## gas-phase ion-pair formation e⁻ + Ir(acac)(CO) → Ir(CO)⁺ + acac⁻ + e⁻, acac: acetylacetonato
B2GP-PLYP-D3(BJ)//ωB97X-D3(BJ) results
remark: not checked against measurements
0 K thermochemical threshold energy: 9.65 eV

## β-Si$_{3}$N$_{4}$(0001) with surface group densities of 6.0 nm⁻² (OH) and 6.0 nm⁻² (NH), reaction EtOH → OEt* + H* (by O-H scission, opening one of the surface's Si-N bonds; EtOH = ethanol), surface cell area 1.50 nm², p = 10 Pa
transition-state theory on HSE06-D3(BJ)//r2SCAN+rVV10 results
remark: r2SCAN+rVV10 missed its lab check on sticking probabilities; the slab has a lower form; with estimated vibrations
log10 of the rate constant from the adsorbed state in s⁻¹ at 250 °C: -9.3

## silicon, S$_{Si}$-C$_{i}$ pair, net spin moment: 1 μB for charge +1, 0 μB for charge 0
DFT-HSE06 results
remark: the same atoms are lower as another defect
ε(+/0) − E$_{v}$: 0.17 eV
E$_{c}$ − ε(+/0): 0.97 eV

## reaction Mo(CH2CHCH2)(Cp)* → Mo(Cp)* + CH2CHCH2* on Mo(321)
harmonic transition-state theory on rev-vdW-DF2 results
remark: this method missed its lab check on barriers
log10 of the rate constant of the forward reaction in s⁻¹ at 200 °C: 1.8
log10 of the rate constant of the forward reaction in s⁻¹ at 300 °C: 4.0
log10 of the rate constant of the forward reaction in s⁻¹ at 400 °C: 5.5
log10 of the reverse reaction rate per site in s⁻¹ at unit coverages and 300 °C: 2.6

## non-crystalline InGaZnO$_{4}$ formed by cooling at 3 kelvin per picosecond, O atom (bonded to 1 In, 2 Ga and 1 Zn; 3.14 Å from the defect) at interstitial H (charge -1; as a hydroxyl; nearest metals Ga at 2.4 Å, Ga at 2.4 Å, In at 2.6 Å, In at 2.7 Å and In at 2.9 Å)
HSE06 on r2SCAN geometries results
remark: such values missed their lab check; a learned potential made the glass; metals trap two of the electrons, and in HSE06 such forms are almost never as stable as charge +1
¹⁷O QCC (C_Q): 3.41 MHz

## Cl-elimination step SiCl$_{2}$N(C(CH$_{3}$)(NCH$_{3}$))(CH$_{3}$)(ad) → SiClN(C(CH$_{3}$)(NCH$_{3}$))(CH$_{3}$)(ad) + Cl(ad) on the Ni/Si termination of NiSi(111)
harmonic transition-state theory on optB88-vdW//rev-vdW-DF2 results
remark: the same calculation in rev-vdW-DF2 missed its lab check on barriers
log10 of the rate constant of the forward reaction in s⁻¹ at 200 °C: 8.8
log10 of the rate constant of the forward reaction in s⁻¹ at 300 °C: 9.8
log10 of the rate constant of the forward reaction in s⁻¹ at 400 °C: 10.6
log10 of the reverse reaction rate per site in s⁻¹ at unit coverages and 300 °C: 7.2

## Ru(CO) adsorbed on Ru(10-11)
rev-vdW-DF2 results
net Bader charge of the adsorbate: -0.40 e
ΔΦ$_{ads}$ at an area of 0.93 nm² per adsorbate: 0.02 eV
maximum harmonic vibrational wavenumber of the adsorbate: 1482 cm⁻¹

## neutral I atom interacting with a neutral W atom in vacuum, lowest-energy state found, classical scattering from the repulsive branch, as a function of c.m. collision energy
scalar-relativistic PBE0 results
remark: not checked against measurements
momentum-transfer cross section at 100 eV: 5.87 Å²
momentum-transfer cross section at 300 eV: 3.77 Å²
momentum-transfer cross section at 1000 eV: 2.14 Å²
momentum-transfer cross section at 3000 eV: 1.20 Å²

## ZrF$_{4}$ (β polymorph), (100) surface, reaction Zr* + 4 F* + 3 HBr(g) → Zr vacancy + ZrFBr3(g) + 3 HF(g) at a top Zr atom (originally bonded to 6 F), cell area 1.54 nm²
r2SCAN+rVV10 results
remark: this method missed its lab check on which materials etch
net reaction energy per atom removed: 3.98 eV

## Y–Si co-doped polar o-phase ZrO$_{2}$ (Pca2_1) with Y on 6.25% and Si on 3.12% of cation sites, compensated by vacancies on 1.56% of O sites, zero external stress, single Zr$_{29}$Y$_{2}$SiO$_{63}$ SQS cell, lowest-lying free (unconstrained) switching path found, 32-f.u. cell
r2SCAN+rVV10 results
volume per cation site at the transition state: 34.12 Å³
calculated energy gap (at the transition state): 3.99 eV

## amorphous SiO2 with 4.1 OH per nm², reaction [C2H3O2]* + Ru(dmbd)(CO)3 → [C2H3O2]Ru(dmbd)(CO)2* + CO (Ru(dmbd)(CO)3 = tricarbonyl(2,3-dimethylbutadiene)ruthenium) at a full inhibitor layer of acetic acid (bound by AcOH + OH* → C2H3O2* + H2O; 3.4 per nm²), less one molecule per cell,, 1.45 nm² cell, gas at 10 Pa
transition-state theory on HSE06-D3(BJ)//r2SCAN+rVV10 results
remark: not checked against measurements; an unconfirmed saddle; one patch of a glass that a learned potential made; the slab has a lower form; with estimated vibrations
Arrhenius activation energy of the surface reaction starting from the adsorbed state at 250 °C: 1.87 eV
log10 of the rate constant from the adsorbed state in s⁻¹ at 250 °C: -4.0
base-10 logarithm of the reverse rate coefficient in s⁻¹ at 250 °C: 7.6
log10 of the reaction probability per surface collision at 250 °C: -16.3

## amorphous In-Ga-Zn oxide (In:Ga:Zn = 2:1:1), O atom (bonded to 2 In and 1 Ga at 1.88 to 2.12 Å), defect-free, quenched sample 6
r2SCAN with semicore states results
remark: such values missed their lab check; a learned potential made the glass
¹⁷O QCC (C_Q): 5.37 MHz

## AlN in P63mc, slip by 1/3[1-100] on (0001), in the glide set
DFT-r2SCAN results
remark: not checked against measurements
unstable stacking-fault energy, relaxed only along the normal: 2485 mJ/m²
u$_{max}$/u$_{slip}$ on the γ-line, with relaxation only perpendicular to the slip plane: 0.5
peak restoring shear stress from the GSFE curve, normal-only relaxation: 43.21 GPa
generalized stacking fault energy (GSFE) at the end of the slip path, relaxed only normal to the fault plane: 208 mJ/m²

## product complex of the gas-phase reaction Ru(C6H6)(chd) + Si(O)(OSiH3)3 → Ru(cyclo[CH2CHCHCHCHCH])(C6H6) + Si(OH)(OSiH3)3, doublet; second reactant: a molecular model of a non-bridging oxygen, which is an Si-O radical; surface modeled: silica; chd: 1,3-cyclohexadiene
ωB97X-D3(BJ) results
distance between the C and H atoms whose bond is broken in the reaction: 2.88 Å
Mayer bond order of the reaction's scissile C–H bond: 0.00
O–H distance (bond formed in the reaction): 0.97 Å
O–H Mayer BO (bond made in the reaction): 0.84

## Al1 N2 Ti1 in I4$_{1}$/amd, Si diffusion by exchange with a vacancy, alloy with ordered site occupancy, diffusing atom at a N lattice site, forming a pair with a missing N atom
DFT-r2SCAN results
remark: this method missed its lab check
E$_{a}$ for diffusion at constant c$_{v}$: 2.72 eV

## decomposition of surface-bound SiHCl$_{2}$ to surface-bound SiCl$_{2}$ and hydrogen adatom on Rh(211)
r2SCAN+rVV10//rev-vdW-DF2 results
remark: the same calculation in rev-vdW-DF2 missed its lab check; the saddle is mainly another motion than the bond's breaking; the slab's lower magnetic state isn't used
activation energy from the adsorbed reactant: 0.24 eV

## complexation equilibrium [MoCl$_{3}$(OH)(H$_{2}$O)$_{2}$] + H⁺ + Cl⁻ ⇌ [MoCl$_{4}$(H$_{2}$O)$_{2}$] + H$_{2}$O in aqueous medium
r2SCAN-D4/SMD//B3LYP-D4 with 12 explicit outer waters results
remark: not checked against measurements, and ωB97M-V/SMD's mean absolute error on binding constants is 1.8 log units
log K at 25 °C: -5.9

## monoclinic hafnium oxide in P2$_{1}$/c, interstitial Cu diffusion, path: the lowest for long-range travel, charge +2
DFT-HSE06 results
remark: a rival form or path lies close; the supercell may bias an open shell's anisotropy; not checked against measurements
rate of change of the diffusion barrier with equibiaxial tensile strain in the (001) plane: -19 meV/%
strain sensitivity of the diffusion (migration) barrier, ∂E$_{m}$/∂ε, uniaxial stress along [100], tension positive: 47 meV/%

## S at the Σ27 (115)[1-10] symmetric tilt grain boundary in fcc Cu, substituting for Cu, 1.0 solute atoms per nm²
PBEsol + Landauer transport results
remark: the same calculation in r2SCAN missed its lab check on pure metals' clean boundaries; may depend on the cell's size; may not be converged; the boundary changed form in its last relaxation
impurity-induced excess boundary resistance (resistance × area): 0.125 fΩ m²
ASR (area-specific resistance): 0.246 fΩ m²
mean electron reflection probability: 21.8 %
area-normalised Landauer conductance, G/A: 0.8859 ×10¹⁵ S/m²

## gas-phase dissociative ionization e⁻ + SiMe2(NiPr2) → SiMe2⁺ + NiPr2 + 2 e⁻
r2SCAN-D4//ωB97X-D3(BJ) results
remark: not checked against measurements
0 K thermochemical threshold energy: 10.31 eV

## Ir self-diffusion in bulk fcc Ir
RPBE results
remark: the same calculation in r2SCAN missed its lab check
migration barrier of the Ir vacancy: 2.49 eV
migration barrier of the Ir self-interstitial: 0.10 eV

## amorphous ternary oxide containing gallium and zinc in a mole ratio of 1 to 1, O atom (of a hydroxyl; neighbours Zn at 1.95 Å (which has 3 O), Zn at 1.98 Å (4 O), Zn at 2.26 Å (5 O); H at 0.975 Å; 0.98 Å from the defect) at an O vacancy holding two H (charge +2; as one H on metal and a hydroxyl; the missing O was bonded to 2 Ga and 1 Zn; nearest metals Ga at 1.7 Å, Ga at 2.1 Å, Zn at 2.2 Å, Zn at 3.3 Å and Zn at 3.5 Å)
HSE06 ΔSCF on r2SCAN geometries results
remark: a learned potential made the glass; without the cell's charged background, about 0.2 eV higher per unit of positive charge
O 1s core-level binding energy shift relative to the O average in the defect-free film: 1.28 eV

## gas-phase bond cleavage in RuCl₃(OH)⁻ yielding RuCl₂(OH) + Cl⁻
ωB97M-V//ωB97X-D3(BJ) results
remark: not checked against measurements; a ground state's spin is unsure
D(0 K): 2.85 eV

## Re(0001) with 1.0 Br per nm² on its terrace, etch step *ReBr + *Br → ReBr2(g) (the Re is an adatom, and takes Br from the terrace), 1.05 nm² cell
rev-vdW-DF2//r2SCAN+rVV10 results
remark: not checked against measurements; a higher saddle may lie on the way
barrier height: 0.70 eV
energy barrier of the back reaction from the adsorbed products: 0.51 eV